Computed values

1. monoclinic HfO2 (P2_1/c), complex of substitutional niobium on the hafnium site and nitrogen at an interstitial site, charge +1, spin 1/2, about C1 symmetry, nucleus: Hf with 6 O at 2.03 to 2.24 Å and 1 N at 2.21 Å, 2.21 Å from the atom with the most spin: r2SCAN on HSE06 geometries (remark: hardly checked against measurements for such a metal; this charge is never the stable one; the isotropic part lacks core polarization) isotropic hyperfine coupling constant of ¹⁷⁷Hf 5.70 MHz, dipolar ¹⁷⁷Hf hyperfine coupling constant T (A∥ = a_iso + 2T) 1.35 MHz